Simulation summary

TM predicts that CuHg$_{5}$ (P4/mmm) has a volume of 20.7 Å³/atom.